| crystal | symmetry | case | method | intraband plasma energy ħω_p [eV] |
|---|---|---|---|---|
| LaCuSb2 | P4/nmm | wavelength: 633, thickness: 10 | PBEsol, from the optical spectrum | 4.68 |